Task: estimate the ωB97M-V//ωB97X-D3(BJ) result for the gas-phase dissociative electron attachment e⁻ + Mg(EtCp)(OH) → Mg(OH)⁻ + EtCp (remark: not checked against measurements).
Answer: thermochemical threshold energy at 0 K 2.30 eV